PET-OMAD-S (machine-learned potential) run on rhombohedral Ga3In4Sb7 (space group R3m, #160), R3m-type order, 43% pairs of dissimilar atoms finished: E − E(R3m order, 29% unlike pairs) = 0.188 meV/atom
PET-MAD-S 1.6 (machine-learned potential) run on rhombohedral S4Se3Zn7 (space group R3m, #160), R3m-type order, 14% pairs of dissimilar atoms finished: E − E(R3m order, 29% unlike pairs) = -0.631 meV/atom
MACE-MPA-0 (machine-learned potential) run on rhombohedral Ge7Si4Sn3 (space group R3m, #160), R3m-type order, 43% pairs of dissimilar atoms finished: E − E(R3m order, 29% unlike pairs) = 0.652 meV/atom
DFT (PBE) run on rhombohedral Mg3O7Zn4 (space group R3m, #160), R3m-type order, 14% pairs of dissimilar atoms finished: E − E(R3m order, 29% unlike pairs) = 3.373 meV/atom
WC run on In4Ga3As7 (space group R3m), R3m order with 14% unlike pairs (remark: doubtful: it includes the strain energy of another functional's geometry) finished: E − E(R3m order, 29% unlike pairs) = -0.341 meV/atom